First-principles data

With ωB97X-D3(BJ), we obtain for gaseous BCl(OMe) (name: chloro(methoxo)boron) a zero-point energy of 1.265 eV, a lowest harmonic wavenumber ν̃_min of 87 cm^-1 and a harmonic wavenumber of the highest-frequency mode of 3166 cm^-1.
Calculations on the Σ89 (850)[001] symmetric tilt grain boundary in fcc Ir with RPBE (remark: not checked against measurements) yield a work of separation of 3.73 J/m2.
With ωB97M-V/C-PCM//B3LYP-D4 with no outer waters, we obtain for [Ru(H2O)6]³⁺ + C6H5O⁻ ⇌ [Ru(C6H5O)(H2O)5]²⁺ + H2O in water (ligand, in any protonation state: phenolate) (remark: the same calculation in ωB97M-V/SMD missed its lab check) a common logarithm of the equilibrium binding constant at 25 °C of 32.0.
With optB88-vdW//r2SCAN+rVV10, we obtain for the reaction HfCp2Cl2 → Hf(C5H5)Cl2* + C5H5* (HfCp2Cl2 = dichlorobis(cyclopentadienyl)hafnium) on clean copper (111) surface (simulation cell cross-section 0.88 nm²) (remark: not checked against measurements) a reaction energy from the separated reactants to the adsorbed products of -0.70 eV.
With optB88-vdW//rev-vdW-DF2, we obtain for C6H6 adsorbed on the Mo(110) surface (remark: the same calculation in rev-vdW-DF2 missed its lab check) an E_ads (negative if bound) of -2.33 eV and a formation energy referenced to gas-phase CH4 and H2 of 3.95 eV.
Calculations on an O atom (bonded to 2 In and 1 Zn; 3.42 Å from the defect) at interstitial H (charge -1; as H on metal; nearest metals Zn at 1.8 Å, In at 2.0 Å, Ga at 2.8 Å, Ga at 3.1 Å and In at 3.2 Å) in amorphous InGaZnO4 with HSE06 on r2SCAN geometries (remark: such values missed their lab check; a learned potential made the glass; usually not the lowest form at this charge) yield a ¹⁷O QCC (C_Q) of 3.20 MHz.
With r2SCAN+rVV10, we obtain for the reaction BuSH → SBu* + H* (by S-H scission, opening one of the surface's Si-Si bonds; BuSH = butanethiol) on Si(100)-(2×1):NH2,H (one pair per dimer, NH2 confined to one side of the dimer row) (simulation cell cross-section 1.18 nm²) a final-state (FS) bond length of the new H–Si bond of 1.49 Å and a final-state (FS) bond length of the new S–Si bond of 2.14 Å.
With transition-state theory on r2SCAN+rVV10 with PBEsol's prefactor, we obtain for a single Mo adatom on Ru(0001) with 0.25 ML Cr substituted into the top layer (remark: not checked against measurements; the added element's arrangement is assumed) a site-to-site jump frequency per path along the easiest direction at 25 °C of 3.1e-06 s⁻¹, a site-to-site jump frequency per path along the easiest direction at 100 °C of 0.013 s⁻¹, a site-to-site jump frequency per path along the easiest direction at 250 °C of 170 s⁻¹ and a site-to-site jump frequency per path along the easiest direction at 400 °C of 34000 s⁻¹.
With r2SCAN-D4//ωB97X-D3(BJ), we obtain for gaseous c-C4F8O (name: octafluorotetrahydrofuran) an adiabatic IP of 11.28 eV.
With hybrid DFT (HSE06), we obtain for interstitial Al in wurtzite CdS [P63mc] (remark: a lower state may be missing; the guest may have taken a host atom's site; a charge may not be stable; this method missed its lab check) an ε(+2/+3) − Ev of 1.58 eV, an Ec − ε(+2/+3) of 0.64 eV, an ε(+1/+2) − Ev of 1.79 eV and an Ec − ε(+1/+2) of 0.44 eV.
Calculations on an O atom (neighbours In at 2.15 Å (which has 5 O), In at 2.16 Å (6 O), In at 2.19 Å (4 O), In at 2.34 Å (6 O); 3.18 Å from the defect) at an O vacancy (charge +1; the missing O was bonded to 4 In; nearest metals In at 2.2 Å, In at 2.2 Å, In at 2.3 Å, In at 2.3 Å and In at 3.4 Å) in In-Ga-Zn oxide (amorphous, 10:1:1 metal atomic ratio) with HSE06 on r2SCAN geometries (remark: a learned potential made the glass; it may ionize in a larger cell; this form is never the stable one in HSE06) yield a local s spin magnetization inside the PAW sphere of 0.006 electrons and a p component of the local spin magnetization in the PAW sphere of 0.037 electrons.
Calculations on the aqueous-phase Si-H cleavage reaction between HF and the Si(GeH3)3-H cluster representing SiGe (plus 3 explicit H2O, etchant conc. 1 M, proceeding associatively) with ωB97M-V/SMD//B3LYP-D4 (remark: this method missed its lab check) yield a ΔG‡(25 °C, largest rise from reactants or any earlier minimum) of 87.1 kJ/mol, a log10 of the Eyring rate constant per bond (s⁻¹) at 25 °C and 1 M etchant of -2.5 and a log k2 (Eyring, per bond, k2 in M⁻¹ s⁻¹, 25 °C, infinite dilution) of -2.5.
With transition-state theory on ωB97M-V//r2SCAN+rVV10, we obtain for the reaction O-H* + AlEt3 → O-AlEt2* + C2H6 (AlEt3 = triethylaluminium) at a full inhibitor layer of (dimethylamino)trimethylsilane (bound by SiMe3(NMe2) + H* → SiC3H9* + C2H7N; 2.8 per nm²), less one molecule per cell, on a-SiO2 (4.1 OH/nm²) (1.45 nm² surface unit cell, gas-phase pressure of 10 Pa) (remark: not checked against measurements; one patch of a glass that a learned potential made; the slab has a lower form; with estimated vibrations) an Arrhenius activation energy referenced to the adsorbed state at 250 °C of 0.73 eV, a log10 of the forward rate constant from the adsorbed state (s⁻¹) at 250 °C of 6.0, a log10 of the rate constant of the reverse reaction in s⁻¹ at 250 °C of -12.3, a kB T² d ln k_des/dT for the gaseous product at 250 °C of 0.22 eV, a log10 of the first-order rate constant for desorption of the gaseous product in s⁻¹ at 250 °C of 12.4 and a log10 of the reactive uptake coefficient at 250 °C of -2.9.
Calculations on the gas-phase reaction AsH2(NMe2) → AsH3 + MeN=CH2 with CCSD(T)//PBE0-D3(BJ) (remark: not checked against measurements) yield a one-step enthalpy of the transition state relative to the reactants at 298 K of 335.8 kJ/mol.
With DFT (r2SCAN), we obtain for interstitial C in tantalum mononitride [P-6m2] (other low-energy geometry: C_N with the ejected host N off-lattice, C–Ta coordination number 6, C offset 0.03 Å from the nearest ideal N site) a ħω_min of the three C normal modes (frozen host) of 75 meV, a C LVM energy (middle of 3 modes, fixed host) of 77 meV and a highest C vibrational frequency ħω in the rigid-lattice approximation of 83 meV.
Calculations on GaAs:C (F-43m, N_C = 3.4×10²⁰ cm⁻³, 1.56% of As sites) (without spin-orbit coupling, periodic arrangement of neutral dopant atoms, undoped bulk r2SCAN cell dimensions) with TASK on r2SCAN geometries (remark: not checked against measurements) yield an E_VBM − EF (pristine host, rigid bands, equal hole concentration) of 0.151 eV and a Fermi-level density of states N(EF) for the same number of holes in rigid host bands of 3.5e+21 per eV per cm³.
With LAK on r2SCAN geometries, we obtain for a Ga atom (bonded to 4 O at 1.84 to 1.93 Å) in amorphous In-Ga-Zn oxide (In:Ga:Zn = 1:3:6) (defect-free, quenched sample 3) (remark: such values missed their lab check; a learned potential made the glass) a ⁷¹Ga quadrupole coupling constant (C_Q) of 18.2 MHz.
With r2SCAN ΔSCF, we obtain for an O atom (neighbours Zn at 1.87 Å (which has 3 O), Zn at 2.06 Å (5 O), In at 2.09 Å (5 O), Zn at 2.13 Å (5 O); 2.45 Å from the defect) at an O vacancy (charge +2; the missing O was bonded to 1 In and 3 Zn; nearest metals Zn at 2.0 Å, Zn at 2.3 Å, In at 2.6 Å, Zn at 2.7 Å and Zn at 3.3 Å) in amorphous In-Zn-O with In:Zn = 1:3 (remark: not checked against measurements; a learned potential made the glass; without the cell's charged background, about 0.2 eV higher per unit of positive charge) a ΔEB(O 1s) with respect to the pristine-film O average of 0.17 eV.
Calculations on an antiparallel PtSe2/HfSe2 heterobilayer with AbC BaC stacking (PtSe2 on top) (stacking sequence read from the bottom up, capital letters denote anions, lattice-matched by strain) with rev-vdW-DF2 with spin-orbit coupling (remark: not checked against measurements) yield an Ev(Γ) vs. top-surface vacuum level of -5.618 eV, a VBM weight on layer 1 from the bottom of 78 %, a VBM weight on layer 2 from the bottom of 22 %, a CB edge position (M point) vs. top vacuum level of -5.378 eV, a contribution of layer 1 from the bottom to the conduction band minimum of 99 % and a contribution of layer 2 from the bottom to the conduction band minimum of 1 %.
With r2SCAN+rVV10, we obtain for the reaction H2O(g) → OH* + H* (dissociative adsorption; OH goes to the Si atom and H to the C atom) at an atom of a step's edge and the lower terrace's nearest (bare C and bare Si) on otherwise H-terminated 4H-SiC(0001) with bilayer steps (periodic surface cell, 2.62 nm²) (remark: this method missed its lab check on barriers; no saddle was found) a reaction barrier referenced to the starting point of the path of 0.00 eV.
With B2GP-PLYP-D3(BJ)//ωB97X-D3(BJ), we obtain for the gas-phase dissociative electron attachment e⁻ + SiH3(NiPr2) → SiH2(NiPr2)⁻ + H (remark: not checked against measurements) a minimum energy thermochemically required for the reaction at 0 K of 2.71 eV.
With r2SCAN+rVV10, we obtain for atomic O adsorbed on fluorinated α-Al2O3(1-102), with 8.2 terminal F and 8.2 bridging F per nm² (θ = 0.82 nm⁻²) (remark: not checked against measurements; the gap nearly closes, so it's sensitive to the cell and method; the surface is metastable, as it has a lower form; a bond of the surface opens) an adsorption energy E_ads (negative = exothermic) of -0.71 eV and an adsorption energy using one-half the total energy of free O2 as the zero of 2.12 eV.
With RPBE//rev-vdW-DF2, we obtain for the reaction N2* → 2 N* on Co/Si-terminated CoSi(100) precovered with 15.4 Si per nm² (cell cross-section 1.17 nm^2) (remark: not checked against measurements; the surface itself rearranges) a surface reaction energy ΔE, each adsorbate in its own cell of -1.79 eV.
Calculations on a free-standing 1.21 nm thick (110) film of Rh [Fm-3m] (9 atomic layers, with 9.8 O atoms/nm² adsorbed in an ordered layer on the top face) with DFT (r2SCAN) (remark: magnetic here, unlike the bulk, perhaps spuriously) yield a relaxed interlayer spacing d_1,2 (layers numbered from the top) of 1.353 Å, a relaxed interlayer spacing d_2,3 (layers numbered from the top) of 1.304 Å and a relaxed interlayer spacing d_3,4 (layers numbered from the top) of 1.383 Å.
With rev-vdW-DF2, we obtain for the Ti_Ru defect 4.2 Å beneath the CsCl-type RuSi(110) surface with mixed Ru/Si termination a Ti height above the topmost atoms of the clean surface of -4.10 Å, a distance of Ti from the ideal lattice position of 0.14 Å, a nearest Ti–Si separation of 2.61 Å, a nearest Ti–Ru separation of 2.72 Å, a net charge on titanium (Bader partitioning) of 1.17 e and a maximum atomic displacement d_max in the host of 0.15 Å.
With LAK + Landauer transport, we obtain for the Σ75 (7-51)[11-2] symmetric tilt grain boundary in CsCl-type RhAl (remark: the same calculation in r2SCAN missed its lab check on pure metals' clean boundaries) a RA of 3.13 fΩ m², a mean reflection coefficient for electrons of 56.1 % and a Landauer conductance per unit area of 0.1792 ×10¹⁵ S/m².
With r2SCAN molecular dynamics, we obtain for a knocked-on aluminum atom in aluminum nitride [P63mc] (wurtzite structure, bonded to 4 N, 192-atom cell at 0 K, kicked along [0.78 0.11 -0.89 -1], 52° from pointing at a bonded neighbour, on a line that passes 1.0 Å from the Al atom 4.2 Å ahead, one trajectory after a recoil of 42.8 eV) an excess potential energy over the defect-free crystal at t = 36.34 fs of 23.12 eV, an excess potential energy over the defect-free crystal at t = 55.46 fs of 30.14 eV, an excess potential energy over the defect-free crystal at t = 81.83 fs of 29.40 eV, an excess potential energy over the defect-free crystal at t = 121.96 fs of 27.44 eV, an excess potential energy over the defect-free crystal at t = 181.99 fs of 22.75 eV and an excess potential energy over the defect-free crystal at t = 270.5 fs of 20.91 eV.
Calculations on CF2 on amorphous HfO2 with 6.7 OH/nm² (intact molecule, surface coverage 0.84 nm^-2) with r2SCAN+rVV10 (remark: not checked against measurements; partly dissociated, with a bond stretched by over 18%; one small patch, and a learned potential made the glass; at best metastable, as a reacted form is lower in r2SCAN+rVV10; a bond of the surface opens) yield an adsorption energy E_ads (negative = exothermic) of -1.76 eV.
With DFT (r2SCAN), we obtain for wurtzite AlN with 8.33% Sr and 8.33% Hf on the cation sublattice (zero pressure, one Al40Sr4Hf4N48 SQS, single-domain state) (remark: not checked against measurements) a piezoelectric coefficient e33 of 1.43 C/m2, a piezoelectric coefficient e31 of -0.56 C/m2, a piezoelectric coefficient e15 of -0.36 C/m2 and a thin-film piezoelectric stress constant e31,f (clamped) of -1.09 C/m2.
Calculations on the reaction Co(cyclo[C(CHCH3)CHCHCHCH])* → Co* + cyclo[C(CHCH3)CHCHCHCH]* on Si-terminated CoSi2(111) with r2SCAN+rVV10//rev-vdW-DF2 (remark: the same calculation in rev-vdW-DF2 missed its lab check; the program warned about an electronic state) yield an ETS − EIS, with the adsorbed reactant as initial state of 1.33 eV.
Calculations on randomly located oxygen interstitial defects (O_i) in molybdenum disilicide [I4/mmm] (N_defects/N_sites = 5.8/100) with r2SCAN on PBEsol geometries yield a Fermi-level DOS per atom of 0.077 states/(eV atom).
Calculations on a vacancy of Ga in beta-Ga2O3 [C2/m] (on the Ga site with 4 O neighbours at a mean 1.84 Å, net spin 2 μB at charge +1 and 1 μB at charge 0) with DD-r2SCAN (remark: the same atoms are lower as another defect; one charge is never the lowest (negative U)) yield an ε(0/+1) − Ev of 2.55 eV and an Ec − ε(0/+1) of 3.00 eV.